According to rev-vdW-DF2, a sheet of Fe2SSe (P4mm) (4 layers) (remark: doubtful) has an average DOS within approximately ±0.2 eV of the Fermi level of 0.630 states/eV per atom.

At the r2SCAN level, yttrium niobate (P2₁, no. 4) shows a transverse acoustic velocity vT in polycrystalline form of 3.708 km s⁻¹ and a Debye characteristic temperature from elastic data of 536.7 K.

At the optB88-vdW level, gamma-triphosphorus pentanitride (Imm2, no. 44) (remark: doubtful) shows a harmonic mean of the directional hole effective masses of 1.051 m_e.

According to PBE, the TiNbP₂(100) surface (Imm2, no. 44) (6.6 Å film) has an average nearest-neighbor distance ⟨dNN⟩ of 2.430 Å, a film thickness (nucleus to nucleus) of 5.094 Å and a minimum interatomic distance of 2.397 Å.

According to PBE, MgCd₂ZnTe₂Se₂ (P1, no. 1) has an atomic volume of 30.9 Å³ per atom.

At the PBE level, the hcp ruthenium metal(0001) surface (10.7 Å film) shows an average DOS within approximately ±0.2 eV of the Fermi level of 1.212 states/eV per atom.

At the PBEsol level, the Hf₂GaSi(100) surface (Pmn2₁, no. 31) (3.7 Å film) shows a vacuum work function of 4.10 eV.

At the LDA level, rhombohedral Al4C3 (R-3m) shows an a of 3.312 Å, a unit cell dimension c of 24.77 Å, a ρ_calc of 3.048 g/cm^3, an average nearest-neighbor distance ⟨dNN⟩ of 1.950 Å and a minimum interatomic distance of 1.904 Å. Experimentally, Al4C3 (R-3m) has a = 3.33, c = 24.89 Å (9R, X-ray diffraction) and a density of 2.95 g/cm³ (hexagonal, 298 K).